Calculated properties

## ZnY6Ag [P-6m2, hexagonal], on the lattice of MgY6Ag
PBE+SOC results
electronic density of states near the Fermi level (within about 0.2 eV): 1.314 states/eV per atom

## CaZn2Sb2 [P-3m1], at 1.5 GPa
DFT (PBEsol) results
electronic density of states near the Fermi level (within about 0.2 eV): 0.050 states/eV per atom

## ZrSi2 [Cmcm], -0.5% biaxial strain in the (001) plane
DFT-LDA results
electronic density of states near the Fermi level (within about 0.2 eV): 0.217 states/eV per atom

## CuAl3 [R-3m, rhombohedral], +1.5% biaxial strain in the (11-20) plane, other dimensions held
DFT (PBEsol) results
electronic density of states near the Fermi level (within about 0.2 eV): 0.360 states/eV per atom
total energy per atom referenced to zero strain: 3.879 meV per atom
average in-plane stress (tensile positive): 3.095 GPa

## ZrNi [Pm-3m, cubic]
DFT (PBEsol) results
electronic density of states near the Fermi level (within about 0.2 eV): 1.127 states/eV per atom
average v_F: 4.404 10⁵ m/s

## LaScPb [I4/mmm, tetragonal]
LDA+SOC results
electronic density of states near the Fermi level (within about 0.2 eV): 1.598 states/eV per atom

## Ag3SeS2 [P4/mmm, tetragonal]
DFT (PBE) results
electronic density of states near the Fermi level (within about 0.2 eV): 0.607 states/eV per atom

## HfMoC [P3m1]
WC results
electronic density of states near the Fermi level (within about 0.2 eV): 0.676 states/eV per atom
average v_F: 2.205 10⁵ m/s